First-principles data

With r2SCAN+rVV10, we obtain for one Kr atom in a-ZrO₂ (single-cell bottleneck in a ring containing 5 zirconium and 5 oxygen atoms, center-to-nearest-atom distance 1.79 Å in the pristine glass, closest approach 2.52 Å between Kr and O, evaluated at the transition state) (remark: a learned potential made the glass; bonds of the glass change; a lower path may be missing) a highest harmonic normal-mode frequency of the gas species with the glass network fixed of 230 cm⁻¹ and a guest harm. vib. freq. (2nd highest, glass fixed) of 140 cm⁻¹. With r2SCAN with semicore states, we obtain for a Ga atom (bonded to 4 O at 1.83 to 1.89 Å) (the 2nd highest in coupling of 3 such) in a-InGaZnO (In:Ga:Zn = 1:4:1) (quenched, defect-free, sample ID 2) (remark: such values missed their lab check; a learned potential made the glass) a ⁷¹Ga quadrupole coupling constant (C_Q) of 14.7 MHz. With DFT (LDA), we obtain for a rutile TiO₂ supercell (8 formula units) with 1 Dy substituting for Ti and 1 F for O (lowest-energy configuration found, relaxed to zero stress, space group Cm, parent rutile axes with a ≤ b) (remark: the same calculation in r2SCAN+rVV10 missed its lab check; the cell is polar, so this may be a frozen ferroelectric's response; its symmetry isn't settled; undoped rutile TiO2 comes out much too soft) a soft-mode wavenumber along a of 8 cm⁻¹, a soft-mode frequency along the b axis of 8 cm⁻¹, a soft TO mode frequency for E ∥ c of 117 cm⁻¹, a soft-mode fraction of the ionic dielectric constant along a of 0.60, a proportion of the ionic dielectric response along b arising from the soft phonon of 0.60 and a ratio of the soft-mode dielectric strength to the ionic permittivity along c of 0.18. With DFT (r2SCAN), we obtain for F on O's site in amorphous In-Ga-Zn oxide (In:Ga:Zn = 3:1:2) (remark: a learned potential made the glass; not checked against measurements; the sites that gave a value needn't be typical) a site-to-site spread (1σ) in the reaction energy of filling V_O from ½F₂ (empty q = 0, filled q = +1, E_F at the CBM) of 0.50 eV and a site-to-site spread (1σ) in the reaction energy of filling V_O from ½F₂ (empty q = +2, filled q = +1, E_F at the CBM) of 0.47 eV. Calculations on the C interstitial (Cᵢ) in hafnium monosilicide in Pnma, No. 62 with DFT (r2SCAN) (remark: not checked against measurements) yield a ΔE_f relative to the most stable C site (Hf-rich limit set by E_f = 0 for a native defect) of 2.10 eV, a ΔE_f relative to the most stable C site (Si-rich limit set by E_f = 0 for a native defect) of 0.00 eV and an E_f − E_f,min for C sites at mid-range chemical potentials of 0.13 eV. Calculations on the reaction C2H5O* + H2O → EtOH + OH* at a full inhibitor layer of ethanol (bound by EtOH → C2H5O* + ½ H2; 5.9 per nm²) on bare Mo(110) surface (1.54 nm² slab cell, gas phase at 10 Pa) with transition-state theory on r2SCAN+rVV10 (remark: this method missed its lab check on layers' densities and losses; a barrierless path may exist; includes a rearrangement of the surface; the loss may only thin the layer; the reference surface relaxed to a lower form) yield a log10(net TOF / s⁻¹) at 150 °C, without competing reactions of 2.4, a log10(net TOF / s⁻¹) at 250 °C, without competing reactions of 3.0, a log10(net TOF / s⁻¹) at 350 °C, without competing reactions of 3.4 and a log10(net TOF / s⁻¹) at 450 °C, without competing reactions of 3.6. With r2SCAN+rVV10 on rescaled rev-vdW-DF2 geometries, we obtain for one F-for-Al substitution 5.4 Å deep in Al₃Ti(110) with Al termination (fluorine relaxes away from the ideal site) (remark: the same calculation in rev-vdW-DF2 missed its lab check on pure metals) a F-for-Al substitutional energy with μ(F) = E(HF, gas) − ½E(H₂, gas) and μ(Al) = E(solid Al) per atom of 2.24 eV. With PBEsol ΔSCF on r2SCAN+rVV10 geometries, we obtain for a C atom (in C5H5Mg; bonded to H, 2 C and Mg; one of 5 alike) of reacted MgCp2 (split into C5H5Mg (on Rh) and C5H5 (on Rh)) on pristine Rh(111) (adsorbate coverage of 1.01 per nm²) (remark: not checked against measurements; other products may be lower; a charge-transfer final state, so the main line may lie higher) a core-level C 1s binding-energy shift (relative to C bonded to H, 2 C and Mg in gaseous MgCp2, after adding the adsorbate-free surface's work function) of -0.62 eV.